Relaxed structures from a DFT study of As on Al's site at the As core of the 90° Shockley partial in AlAs (F-43m)

They can include metastable forms and reference structures, such as a clean host or a free molecule. Learned potentials proposed many of the starting structures, and made any amorphous part.

Carriers that the clean core traps (288 Al and 288 As atoms, charge -2), relaxed in r2SCAN:
576
Lattice="19.6482 -19.728 0.0167 22.0094 19.728 -0.0284 0 0 16.0645" pbc="T T T"
As 20.434 -16.858 0.026
Al 22.731 -16.031 0.024
As 15.681 -13.562 0.025
As 22.629 -13.57 0.014
Al 18.003 -12.739 0.022
As 10.992 -10.272 0.029
As 17.977 -10.272 0.014
Al 20.299 -9.451 0.009
Al 13.325 -9.43 0.008
As 20.338 -6.988 0.007
Al 29.489 -6.274 0.013
Al 22.658 -6.16 0
Al 8.612 -6.128 0.024
Al 15.717 -6.147 0.003
As 29.516 -3.854 0.004
As 8.52 -3.671 0.026
Al 3.813 -2.867 0.021
Al 18.213 -2.867 -0.001
As 38.183 -0.418 0.01
Al 1.106 0.412 0.03
Al 7.936 0.401 0.045
As 35.466 2.831 0.029
As 21.206 2.876 -0.009
Al 23.543 3.704 -0.011
Al 37.781 3.694 0.011
Al 16.694 3.764 -0.004
As 30.668 6.087 0.029
As 16.757 6.206 0.002
As 23.645 6.167 -0.004
Al 19.054 7.012 -0.003
Al 25.98 6.975 0.001
Al 32.998 6.959 0.017
As 26.006 9.443 0.001
As 19.065 9.464 0.004
Al 14.452 10.243 0.019
Al 21.367 10.288 -0.003
Al 28.334 10.27 0.013
As 21.32 12.746 -0.002
As 28.302 12.738 0.001
Al 16.689 13.551 0.017
Al 23.628 13.567 -0.005
As 23.512 16.025 -0.011
Al 18.844 16.856 0.005
As 36.224 -3.726 0.05
Al 31.768 -2.956 0.111
As 31.46 -0.588 0.1
As 3.445 -0.419 0.083
Al 35.805 0.352 0.112
Al 30.672 3.584 0.068
As 14.413 12.687 0.054
Al 13.98 0.618 0.251
Al 11.656 0.607 1.363
As 12.259 -3.577 1.864
Al 24.384 0.413 1.926
As 10.975 2.933 1.924
As 16.979 -16.848 2.036
Al 19.285 -16.021 2.034
As 19.176 -13.56 2.026
As 26.07 -13.528 1.994
Al 14.48 -12.765 2.034
Al 21.485 -12.741 2.021
As 14.478 -10.278 2.022
As 21.448 -10.281 2.016
As 28.341 -10.279 1.993
Al 23.754 -9.453 2.012
Al 30.658 -9.516 2.005
Al 9.831 -9.406 2.04
Al 16.813 -9.448 2.024
As 30.644 -7.089 2.004
As 16.855 -6.977 2.025
As 23.778 -6.998 2.009
As 9.842 -6.91 2.03
Al 19.193 -6.159 2.016
Al 26.088 -6.19 2.002
Al 12.192 -6.062 1.959
As 5.033 -3.673 2.036
As 19.33 -3.696 2.018
As 26.177 -3.735 1.997
Al 21.672 -2.859 2
Al 28.483 -2.928 1.998
Al 14.703 -2.816 1.988
As 28.83 -0.485 2.014
As 22.021 -0.41 1.988
Al 17.548 0.412 2.029
Al 39.33 0.419 1.999
As 4.231 2.867 2.01
As 17.774 2.873 2.003
As 24.709 2.868 1.987
Al 34.219 3.564 2.047
Al 20.078 3.708 2.003
Al 27.09 3.651 1.985
Al 6.493 3.752 1.97
Al 13.24 3.798 1.97
As 27.154 6.131 2.001
As 34.159 6.076 2.018
As 13.3 6.233 2.001
As 20.182 6.169 2.004
Al 29.503 6.938 2.038
Al 8.719 7.011 1.958
Al 15.606 7.001 2.008
Al 22.495 6.999 2.003
As 15.61 9.444 2.019
As 29.521 9.434 2.02
As 22.524 9.462 2.006
Al 17.903 10.274 2.01
Al 24.843 10.286 2.007
As 17.857 12.725 2.012
As 24.81 12.752 2.006
Al 20.148 13.559 2.006
Al 27.132 13.59 2.01
As 20.032 16.013 1.998
Al 22.318 16.848 1.995
As 22.006 19.303 1.999
Al 32.912 -6.211 2.076
As 32.865 -3.768 2.141
Al 7.358 -2.794 2.067
Al 35.102 -2.807 2.059
As 15.274 -0.421 2.063
As 34.576 -0.431 2.059
Al 4.649 0.421 2.066
As 31.809 2.736 2.115
As 7.03 -0.345 2.186
Al 31.25 0.3 2.294
As 11.798 -0.389 3.679
Al 11.202 -2.76 3.933
Al 27.678 0.396 3.919
Al 35.906 0.381 3.886
As 20.446 -16.853 4.041
Al 22.745 -16.028 4.039
As 15.692 -13.558 4.036
As 22.634 -13.57 4.029
Al 18.011 -12.736 4.033
Al 24.931 -12.744 4.018
As 10.992 -10.28 4.042
As 17.983 -10.273 4.027
As 24.887 -10.293 4.016
Al 20.303 -9.453 4.024
Al 27.191 -9.494 4.004
Al 13.316 -9.404 4.021
As 27.185 -7.058 4.008
As 20.34 -6.993 4.02
As 13.336 -6.912 4
Al 29.502 -6.333 4.009
Al 22.656 -6.162 4.015
Al 15.696 -6.122 4.03
Al 8.684 -6.01 4.04
As 29.495 -3.923 3.985
As 15.8 -3.655 4.038
As 22.778 -3.704 4.011
As 36.271 -3.738 4.023
As 8.715 -3.493 4.046
Al 3.792 -2.875 4.035
Al 18.184 -2.85 4.022
Al 25.099 -2.882 4.001
As 3.453 -0.422 4.03
As 25.372 -0.428 3.991
As 38.259 -0.416 4.018
Al 1.131 0.419 4.019
Al 14.095 0.393 4.038
Al 20.916 0.424 4.022
As 28.222 2.824 4.026
As 35.494 2.845 4.037
As 14.33 2.865 3.963
As 21.216 2.878 4.007
As 7.57 3.012 4.004
Al 16.628 3.693 4.002
Al 23.551 3.706 3.993
Al 37.802 3.704 4.014
Al 9.871 3.784 3.954
As 9.864 6.229 3.96
As 16.725 6.153 4.012
As 23.656 6.173 4.005
Al 12.162 7.02 4.005
Al 19.028 6.981 4.01
Al 25.99 6.992 4.002
Al 32.996 6.95 4.022
As 19.052 9.439 4.012
As 12.155 9.454 4.01
As 26.027 9.468 4.01
Al 14.459 10.246 4.024
Al 21.355 10.273 4.013
Al 28.359 10.312 4.017
As 14.432 12.684 4.041
As 21.312 12.732 4.012
As 28.362 12.803 4.012
Al 16.71 13.543 4.02
Al 23.619 13.558 4.011
As 23.498 16.015 4.006
Al 18.884 16.856 4.01
As 18.574 -0.407 4.078
Al 30.652 3.574 4.104
As 30.66 6.077 4.067
Al 31.717 -3.037 4.189
Al 8.051 0.612 4.279
As 31.25 -0.625 4.711
Al 10.372 0.603 5.387
As 28.931 -0.614 5.758
As 34.905 -0.456 5.944
As 10.986 2.936 5.94
As 19.175 -13.56 6.044
As 26.068 -13.526 6.041
Al 14.516 -12.725 6.04
Al 21.486 -12.742 6.039
As 14.493 -10.251 6.027
As 21.449 -10.281 6.033
As 28.343 -10.277 6.014
Al 23.756 -9.454 6.022
Al 30.653 -9.498 6.035
Al 9.831 -9.406 6.046
Al 16.826 -9.439 6.033
As 30.648 -7.063 6.038
As 16.866 -6.976 6.026
As 23.778 -7 6.022
As 9.841 -6.911 6.045
Al 19.2 -6.159 6.027
Al 26.092 -6.207 6.017
Al 12.188 -6.061 6.027
As 26.172 -3.756 6.012
As 5.009 -3.704 6.035
As 19.333 -3.701 6.021
As 12.248 -3.573 6.028
Al 28.49 -3.027 5.98
Al 21.671 -2.864 6.019
Al 35.146 -2.921 6.03
Al 7.322 -2.811 6.038
As 22.016 -0.415 6.028
Al 24.331 0.441 6.003
Al 39.376 0.43 6.009
As 4.222 2.874 6.037
As 17.749 2.87 6.016
As 24.684 2.889 6.013
Al 13.274 3.728 5.98
Al 20.067 3.698 6.011
Al 27.046 3.702 6
Al 34.304 3.684 6.048
Al 6.494 3.753 6.037
As 13.296 6.18 5.998
As 20.175 6.162 6.018
As 27.138 6.169 6.021
As 34.203 6.157 6.034
Al 8.721 7.007 5.98
Al 15.596 6.986 6.018
Al 22.491 6.989 6.013
Al 29.487 6.97 6.044
As 15.606 9.434 6.029
As 22.519 9.452 6.02
As 29.514 9.456 6.031
Al 17.905 10.256 6.02
Al 24.839 10.273 6.018
As 17.868 12.705 6.017
As 24.8 12.736 6.018
Al 20.156 13.555 6.023
Al 27.12 13.568 6.015
As 20.046 16.012 6.017
Al 22.333 16.853 6.021
As 22.063 19.315 6.023
As 16.977 -16.846 6.056
Al 19.289 -16.022 6.053
Al 32.949 -6.28 6.08
As 32.922 -3.846 6.135
Al 14.662 -2.792 6.065
As 6.756 -0.411 6.111
Al 4.482 0.411 6.077
Al 17.378 0.423 6.072
As 31.969 2.815 6.14
As 14.992 -0.346 6.187
Al 32.659 0.429 6.406
As 10.225 -0.406 7.687
Al 10.837 -2.786 7.943
As 25.546 -0.414 7.937
Al 27.938 0.414 7.86
Al 35.975 0.388 7.942
As 22.639 -13.56 8.048
Al 24.928 -12.699 8.035
As 17.98 -10.268 8.046
As 24.901 -10.25 8.032
Al 27.213 -9.454 8.021
Al 13.325 -9.428 8.039
Al 20.303 -9.448 8.041
As 13.366 -6.953 8.015
As 20.34 -6.985 8.038
As 27.232 -7.002 8.027
Al 22.662 -6.157 8.031
Al 29.546 -6.216 8.039
Al 15.715 -6.146 8.036
As 29.612 -3.754 8.027
As 36.28 -3.788 8.03
As 15.848 -3.689 8.03
As 22.792 -3.694 8.026
Al 18.208 -2.866 8.034
Al 25.12 -2.861 8.009
As 18.576 -0.422 8.028
As 38.289 -0.431 8.021
Al 20.894 0.429 8.018
As 7.633 2.876 8.018
As 21.2 2.882 8.025
As 28.252 2.858 7.984
As 14.411 3.015 8.015
Al 23.534 3.714 8.02
Al 37.807 3.707 8.041
Al 9.888 3.765 7.954
Al 16.693 3.765 8.027
As 9.859 6.208 7.982
As 16.756 6.208 8.03
As 23.64 6.175 8.029
Al 12.165 6.983 8.007
Al 19.054 7.012 8.029
Al 25.973 6.985 8.033
Al 32.996 6.967 8.039
As 12.158 9.42 8.014
As 19.064 9.464 8.034
As 26.002 9.451 8.034
Al 14.46 10.222 8.044
Al 21.368 10.284 8.031
Al 28.331 10.275 8.041
As 21.322 12.742 8.034
As 28.3 12.742 8.031
Al 16.72 13.495 8.028
Al 23.631 13.563 8.031
As 23.517 16.022 8.03
Al 18.888 16.832 8.028
As 20.445 -16.853 8.064
Al 22.74 -16.023 8.059
As 15.685 -13.555 8.055
Al 18.01 -12.734 8.053
As 10.991 -10.267 8.06
Al 8.611 -6.126 8.056
As 8.518 -3.669 8.059
Al 3.818 -2.869 8.059
As 3.465 -0.419 8.129
Al 1.135 0.419 8.087
Al 7.934 0.401 8.079
As 35.488 2.831 8.059
Al 30.655 3.626 8.088
As 30.658 6.114 8.054
As 14.432 12.663 8.077
Al 31.935 -3.022 8.203
Al 13.98 0.617 8.285
As 32.5 -0.617 8.694
Al 11.656 0.606 9.395
As 34.761 -0.609 9.83
As 12.259 -3.576 9.896
As 28.821 -0.474 9.913
As 26.069 -13.527 10.027
As 21.453 -10.276 10.047
As 28.338 -10.28 10.026
Al 30.654 -9.525 10.034
Al 23.761 -9.447 10.043
As 30.642 -7.096 10.035
As 23.789 -6.99 10.037
Al 19.193 -6.158 10.047
Al 26.101 -6.181 10.03
Al 12.192 -6.06 9.991
As 19.33 -3.694 10.049
As 26.196 -3.721 10.018
Al 21.672 -2.857 10.031
Al 28.509 -2.933 10.024
Al 14.702 -2.814 10.022
As 22.025 -0.407 10.016
Al 24.383 0.426 9.964
Al 39.33 0.43 10.046
As 4.233 2.868 10.047
As 10.975 2.931 9.956
As 17.773 2.877 10.037
As 24.703 2.877 10.017
Al 20.077 3.712 10.04
Al 27.078 3.668 10.024
Al 6.495 3.753 10.004
Al 13.241 3.795 10.002
As 27.149 6.143 10.034
As 34.153 6.081 10.042
As 13.301 6.229 10.033
As 20.18 6.173 10.041
Al 8.718 7.009 9.989
Al 15.608 6.994 10.041
Al 22.494 7 10.041
As 29.518 9.448 10.049
As 22.522 9.463 10.044
Al 17.906 10.264 10.047
Al 24.842 10.285 10.045
As 24.81 12.751 10.044
Al 20.152 13.551 10.044
Al 27.132 13.588 10.045
As 20.035 16.008 10.043
Al 22.322 16.847 10.037
As 22.002 19.303 10.045
As 16.986 -16.843 10.071
Al 19.295 -16.016 10.071
As 19.178 -13.557 10.059
Al 14.48 -12.764 10.063
Al 21.488 -12.737 10.053
As 14.477 -10.278 10.054
Al 9.831 -9.401 10.071
Al 16.813 -9.448 10.055
As 16.855 -6.977 10.056
As 9.842 -6.907 10.061
Al 32.936 -6.316 10.127
As 5.033 -3.675 10.075
Al 35.149 -3.04 10.054
Al 7.358 -2.795 10.103
As 15.273 -0.42 10.098
Al 4.655 0.421 10.113
Al 17.547 0.415 10.067
As 31.767 2.784 10.139
Al 34.201 3.577 10.056
Al 29.495 6.959 10.068
As 15.612 9.436 10.053
As 17.861 12.716 10.054
As 32.897 -3.89 10.236
As 7.034 -0.345 10.225
Al 31.071 0.401 10.379
As 11.798 -0.389 11.712
Al 27.733 0.386 11.918
As 24.885 -10.293 12.048
Al 27.189 -9.494 12.038
As 27.182 -7.056 12.039
As 20.341 -6.994 12.049
As 13.338 -6.91 12.032
Al 29.499 -6.334 12.041
Al 22.657 -6.161 12.043
As 29.494 -3.919 12.015
As 22.784 -3.702 12.035
Al 25.106 -2.877 12.026
Al 11.203 -2.76 11.966
As 25.411 -0.423 12.004
As 38.119 -0.422 11.989
Al 35.733 0.405 11.999
As 28.228 2.825 12.048
As 14.33 2.866 11.997
As 21.219 2.878 12.042
As 7.571 3.01 12.037
Al 16.628 3.693 12.038
Al 23.555 3.703 12.036
Al 37.792 3.692 12.041
Al 9.871 3.781 11.986
As 9.862 6.225 11.991
As 16.725 6.153 12.049
As 23.658 6.17 12.042
Al 12.16 7.014 12.036
Al 19.027 6.984 12.049
Al 25.993 6.987 12.047
As 12.151 9.446 12.041
As 26.028 9.464 12.047
As 28.363 12.801 12.047
Al 23.616 13.558 12.05
As 23.494 16.016 12.048
Al 18.863 16.852 12.042
As 20.446 -16.854 12.078
Al 22.745 -16.027 12.074
As 15.679 -13.568 12.068
As 22.632 -13.57 12.062
Al 18.004 -12.743 12.065
Al 24.93 -12.744 12.051
As 10.994 -10.275 12.072
As 17.98 -10.278 12.059
Al 20.301 -9.456 12.054
Al 13.318 -9.402 12.054
Al 15.698 -6.121 12.063
Al 8.685 -6.011 12.074
As 36.26 -3.757 12.104
As 15.803 -3.654 12.07
As 8.717 -3.494 12.08
Al 3.789 -2.876 12.073
Al 18.187 -2.849 12.055
As 3.441 -0.423 12.07
As 18.583 -0.406 12.111
Al 1.114 0.417 12.068
Al 14.095 0.393 12.072
Al 20.928 0.423 12.059
As 35.454 2.856 12.051
Al 30.638 3.627 12.146
As 30.652 6.113 12.095
Al 32.996 6.957 12.057
As 19.048 9.443 12.056
Al 14.463 10.215 12.069
Al 21.353 10.274 12.052
Al 28.359 10.311 12.056
As 14.439 12.645 12.107
As 21.308 12.734 12.055
Al 16.708 13.518 12.07
Al 31.717 -3.033 12.221
Al 8.055 0.611 12.314
As 31.222 -0.619 12.615
Al 10.374 0.603 13.422
As 28.908 -0.631 13.793
As 28.336 -10.285 14.046
Al 26.078 -6.211 14.048
As 26.151 -3.761 14.039
Al 28.471 -3.047 14.025
Al 21.681 -2.864 14.05
Al 24.378 0.423 14.048
Al 39.253 0.412 14.04
As 10.987 2.936 13.973
As 17.751 2.87 14.05
As 24.697 2.877 14.048
Al 13.274 3.73 14.014
Al 20.069 3.696 14.046
As 13.295 6.181 14.032
Al 8.718 7.002 14.01
Al 22.493 6.987 14.049
Al 27.121 13.566 14.049
As 21.979 19.316 14.041
As 16.954 -16.853 14.083
Al 19.272 -16.032 14.082
As 19.164 -13.569 14.076
As 26.065 -13.53 14.073
Al 14.515 -12.725 14.078
Al 21.477 -12.749 14.07
As 14.494 -10.251 14.059
As 21.44 -10.288 14.064
Al 23.747 -9.461 14.053
Al 30.646 -9.506 14.065
Al 9.833 -9.409 14.082
Al 16.827 -9.44 14.066
As 30.627 -7.076 14.072
As 16.868 -6.977 14.057
As 23.767 -7.007 14.052
As 9.843 -6.914 14.078
Al 32.923 -6.277 14.118
Al 19.203 -6.159 14.058
Al 12.19 -6.062 14.06
As 5.01 -3.706 14.068
As 19.34 -3.701 14.051
As 12.251 -3.573 14.06
Al 35.084 -2.915 14.099
Al 7.322 -2.812 14.071
Al 14.665 -2.792 14.098
As 34.821 -0.456 14.056
As 6.756 -0.413 14.143
As 22.047 -0.418 14.056
Al 4.482 0.41 14.109
Al 17.382 0.421 14.104
As 31.955 2.843 14.135
As 4.222 2.872 14.07
Al 27.065 3.672 14.053
Al 34.278 3.692 14.094
Al 6.493 3.75 14.069
As 27.147 6.147 14.059
As 20.177 6.161 14.052
As 34.204 6.163 14.065
Al 15.596 6.983 14.059
Al 29.491 6.967 14.095
As 15.606 9.429 14.079
As 22.52 9.45 14.054
As 29.516 9.453 14.069
Al 17.899 10.267 14.065
Al 24.84 10.271 14.054
As 17.854 12.72 14.08
As 24.801 12.734 14.052
Al 20.143 13.566 14.06
As 20.02 16.027 14.06
Al 22.311 16.859 14.053
As 32.869 -3.852 14.181
As 14.995 -0.346 14.219
Al 32.55 0.432 14.347
As 10.226 -0.407 15.719
Al 28.044 0.347 15.95
As 13.367 -6.954 16.047
Al 25.118 -2.856 16.05
Al 10.838 -2.787 15.975
As 25.583 -0.422 15.994
Al 20.908 0.422 16.044
As 28.276 2.816 16.03
As 7.634 2.876 16.05
As 14.411 3.016 16.048
Al 9.888 3.767 15.987
As 9.858 6.21 16.015
Al 12.164 6.988 16.04
As 12.155 9.425 16.046
Al 24.917 -12.714 16.067
As 24.881 -10.27 16.065
Al 27.191 -9.483 16.054
As 27.185 -7.045 16.059
As 15.852 -3.69 16.062
As 22.792 -3.698 16.06
As 18.586 -0.425 16.056
